Computed values

According to DFT-HSE06, In2Al3P2As3 in C2, #5 has a theoretical band gap of 2.12 eV.